| Crystal | Space group | Functional | Result |
|---|---|---|---|
| CaTiOF4 | Cc | HSE06 | computed band gap 5.8 eV |
| Ca₃Lu₂O₁₂Sn₃ | Ia3̄d, No. 230 | r²SCAN | magnetic moment 0.0 Bohr magnetons per atom |
| RbVTeO6 | P41 | r²SCAN | high-frequency dielectric constant 4.68; frequency of the lowest-lying optical mode 43 cm-1; wavenumber of the highest vibrational mode at the Brillouin zone center with TO–LO splitting 919 cm-1; maximum principal refractive index n_max 2.19; largest principal Born effective charge of V 8.24 e |
| BrScTe | Pmmn, No. 59 | r²SCAN | electronic dielectric permittivity εel (r2SCAN meta-GGA) 7.27 |